Computed values

PBEsol run on calcium metaborate (space group Cccm) finished: computed band gap = 5.61 eV
HSE06 run on chromium silver zinc selenide (Cr4AgZnSe8) (space group F-43m) finished: magnetic moment = 0.80 μB/atom